## second intermediate (Int2) for HF₂⁻ attack on SiF₃-NHCH₃ (a cluster representing SiCN) leading to Si–N bond rupture in water, 3 further explicit waters, etchant at 1 mol/L, associative path; at this point: adduct
B3LYP-D4/C-PCM results
d(Si–N) for the bond to the leaving group: 1.907 Å

## the third transition state in the aqueous cleavage of the Si-N bond of Si(NH2)(OH)2-NHSiH3 (a cluster model of silicon nitride) by HF with H3PO4, 3 further explicit waters, etchant at 1 mol/L, its parts already together, associative path; at this point: Si-F forms and H transfer
B3LYP-D4/C-PCM results
d(Si–N) for the bond to the leaving group: 1.935 Å
imaginary frequency (absolute value): 243 cm-1
forming Si–F bond distance: 2.466 Å
angle between the incoming and leaving groups at the reaction center: 84 degrees

## second transition state in the aqueous cleavage of the Si-N bond of Si(NH2)2(OH)-NH2 (a cluster model of silicon nitride) by HO2⁻ (keeping its O-O bond), 3 further explicit waters, etchant at 1 mol/L, associative path; at this point: H transfer
B3LYP-D4/C-PCM results
d(Si–N) for the bond to the leaving group: 1.896 Å
imaginary frequency (absolute value): 1041 cm-1

## TS2, aqueous hydrolysis of Si-N by water in the cluster Si(OH)₃-NHSiH₃ (silicon nitride model), 1 further explicit water, in pure water, associative path; at this point: Si-N breaks
B3LYP-D4/C-PCM results
d(Si–N) for the bond to the leaving group: 2.423 Å
imaginary frequency (absolute value): 164 cm-1

## first transition state of the Si-N bond-breaking wet-etch reaction of Si(NH₂)F₂-NHSiH₃ (SiN_x cluster model) with aqueous H₂PO₄⁻, 3 further explicit waters, etchant at 1 mol/L, associative path; at this point: Si-O forms and H transfer
B3LYP-D4/C-PCM results
d(Si–N) for the bond to the leaving group: 1.696 Å
imaginary frequency (absolute value): 137 cm-1
forming Si–O bond distance: 2.311 Å
angle between the incoming and leaving groups at the reaction center: 81 degrees

## first transition state in the aqueous cleavage of the Si-N bond of Si(NH2)2-NH in the ring Si(NH2)2NH(SiH2NH)3 (a cluster model of silicon nitride) by F⁻, 3 further explicit waters, etchant at 1 mol/L, associative path; at this point: Si-F forms
B3LYP-D4/C-PCM results
d(Si–N) for the bond to the leaving group: 1.729 Å
imaginary frequency (absolute value): 142 cm-1
forming Si–F bond distance: 2.292 Å
angle between the incoming and leaving groups at the reaction center: 80 degrees

## the fifth transition state in the aqueous cleavage of the Si-N bond of SiF3-N(SiH3)2 (a cluster model of silicon nitride) by H2O2 (keeping its O-O bond), 3 further explicit waters, etchant at 1 mol/L, associative path; at this point: 3 H transfers
B3LYP-D4/C-PCM results
d(Si–N) for the bond to the leaving group: 2.004 Å
imaginary frequency (absolute value): 616 cm-1

## TS2 for Si–N bond cleavage of Si(NHSiH₃)₂(NH₂)–NHSiH₃ by HF/H₃PO₄ in water, a cluster model of Si₃N₄, 3 further explicit waters, etchant at 1 mol/L, its parts already together, associative path; at this point: H transfer
B3LYP-D4/C-PCM results
d(Si–N) for the bond to the leaving group: 1.799 Å
imaginary frequency (absolute value): 813 cm-1

## second transition state for cleavage of the Si-N bond in the silicon nitride cluster model Si(NH₂)(OH)₂-N(SiH₃)₂ by aqueous H₂PO₄⁻, 3 further explicit waters, etchant at 1 mol/L, associative path; at this point: H transfer
B3LYP-D4/C-PCM results
d(Si–N) for the bond to the leaving group: 1.915 Å
imaginary frequency (absolute value): 1022 cm-1

## the first intermediate in the aqueous cleavage of the Si-N bond of Si(SiH3)2(NH2)-NHSiH3 (a cluster model of silicon-rich nitride) by HF with H3O⁺, 3 further explicit waters, etchant at 1 mol/L, its parts already together, associative path; at this point: adduct
B3LYP-D4/C-PCM results
d(Si–N) for the bond to the leaving group: 1.762 Å
Si-F bond length (entering group): 1.793 Å
angle between the newly formed bond and the leaving-group bond: 90 degrees

## intermediate of the gas-phase reaction Mo(N(CH3)2)4 + Si(NH2)4 → Mo(N(CH3)2)3(NH2) + Si(NH2)3(N(CH3)2), singlet, with both the old and the new bonds; second reactant: a molecular model of an amino group; surface modeled: silicon nitride
ωB97X-D3(BJ) results
remark: spin-contaminated
r_Si–N (bond formed during the reaction): 1.99 Å
MBO(Si–N) for the bond formed during the reaction: 0.71

## fourth transition state for breaking the Si-N bond of Si(NH₂)(OH)₂-N(SiH₃)₂ by water with NH₃ assisting, in aqueous solution, with Si(NH₂)(OH)₂-N(SiH₃)₂ as a cluster model of silicon nitride, 3 further explicit waters, etchant at 1 mol/L, associative path; at this point: Si-N breaks and H transfer
B3LYP-D4/C-PCM results
d(Si–N) for the bond to the leaving group: 2.058 Å
imaginary frequency (absolute value): 645 cm-1

## the intermediate in the aqueous cleavage of the Si-N bond of Si(OSiH3)3-NHSiH3 (a cluster model of silicon oxynitride) by two HF, 3 further explicit waters, etchant at 1 mol/L, its parts already together, associative path; at this point: adduct
B3LYP-D4/C-PCM results
d(Si–N) for the bond to the leaving group: 1.964 Å
Si-F bond length (entering group): 1.723 Å
angle between the newly formed bond and the leaving-group bond: 179 degrees

## intermediate in the aqueous cleavage of the Si-N bond of SiH(OH)2-NHSiH3 (a cluster model of silicon nitride) by HF with HCl, 3 further explicit waters, etchant at 1 mol/L, its parts already together, associative path; at this point: adduct
B3LYP-D4/C-PCM results
d(Si–N) for the bond to the leaving group: 2.069 Å
Si-F bond length (entering group): 1.692 Å
angle between the newly formed bond and the leaving-group bond: 176 degrees

## the intermediate in the aqueous cleavage of the Si-N bond of Si(OH)3-NHSiH3 (a cluster model of silicon nitride) by acid hydrolysis with H3O⁺, 2 further explicit waters, etchant at 1 mol/L, associative path; at this point: adduct
B3LYP-D4/C-PCM results
d(Si–N) for the bond to the leaving group: 1.941 Å

## INT1 of the H₃O⁺-assisted cleavage of the Si-N bond by HF in the Si₃N₄ cluster model Si(OH)₃-NHSi(NH₂)₃ in water, 3 further explicit waters, etchant at 1 mol/L, its parts already together, associative path; at this point: adduct
B3LYP-D4/C-PCM results
d(Si–N) for the bond to the leaving group: 1.760 Å
Si-F bond length (entering group): 1.747 Å
angle between the newly formed bond and the leaving-group bond: 89 degrees

## fifth transition state in the aqueous cleavage of the Si-N bond of Si(NHSiH3)(NH2)2-NH2 (a cluster model of silicon nitride) by HF with H3PO4, 3 further explicit waters, etchant at 1 mol/L, its parts already together, associative path; at this point: Si-N breaks
B3LYP-D4/C-PCM results
d(Si–N) for the bond to the leaving group: 3.233 Å
imaginary frequency (absolute value): 86 cm-1

## TS2 for Si–N bond cleavage of Si(NH₂)(OH)₂–NHSiH₃ by HF/HCl in water, a cluster model of Si₃N₄, 3 further explicit waters, etchant at 1 mol/L, its parts already together, associative path; at this point: H transfer
B3LYP-D4/C-PCM results
d(Si–N) for the bond to the leaving group: 1.805 Å
imaginary frequency (absolute value): 866 cm-1

## fourth intermediate in the aqueous cleavage of the Si-N bond of SiF2-NH in the ring SiF2NH(SiH2NH)3 (a cluster model of silicon nitride) by HF, 3 further explicit waters, etchant at 1 mol/L, associative path; at this point: adduct
B3LYP-D4/C-PCM results
d(Si–N) for the bond to the leaving group: 1.766 Å
Si-O bond length (entering group): 1.916 Å
angle between the newly formed bond and the leaving-group bond: 92 degrees

## transition state 1 of the Si(CH₂SiH₃)(OH)₂-NHSiH₃ + H₂F₃⁻ reaction in water (Si–N scission, cluster model of SiCN), 3 further explicit waters, etchant at 1 mol/L, associative path; at this point: Si-F forms
B3LYP-D4/C-PCM results
d(Si–N) for the bond to the leaving group: 1.885 Å
imaginary frequency (absolute value): 154 cm-1
forming Si–F bond distance: 2.322 Å
angle between the incoming and leaving groups at the reaction center: 170 degrees

## the third transition state in the aqueous cleavage of the Si-N bond of SiCl(OH)2-NHSiH3 (a cluster model of nitride with leftover Cl) by F⁻, 3 further explicit waters, etchant at 1 mol/L, associative path; at this point: Si-N breaks
B3LYP-D4/C-PCM results
d(Si–N) for the bond to the leaving group: 2.450 Å
imaginary frequency (absolute value): 151 cm-1

## the first intermediate in the aqueous cleavage of the Si-N bond of SiCl(OH)2-NHSiH3 (a cluster model of nitride with leftover Cl) by water (helped by NH3), 3 further explicit waters, etchant at 1 mol/L, associative path; at this point: adduct
B3LYP-D4/C-PCM results
d(Si–N) for the bond to the leaving group: 1.717 Å

## earliest intermediate in the water-only aqueous cleavage of the Si-N linkage of the silicon nitride cluster model Si(NH₂)₂(OH)-NHSiH₃, 4 further explicit waters, in pure water, associative path; at this point: adduct
B3LYP-D4/C-PCM results
d(Si–N) for the bond to the leaving group: 1.738 Å

## IM2 in aqueous acid hydrolysis (H₃O⁺) of the Si–N bond of the silicon nitride model cluster Si(NH₂)₃–NH₂, 2 further explicit waters, etchant at 1 mol/L, associative path; at this point: adduct
B3LYP-D4/C-PCM results
d(Si–N) for the bond to the leaving group: 1.989 Å
Si-O bond length (entering group): 1.664 Å
angle between the newly formed bond and the leaving-group bond: 92 degrees